1. Y3CF5 in P-62m, at 4 GPa: HSE06@PBE theoretical smallest direct gap 2.087 eV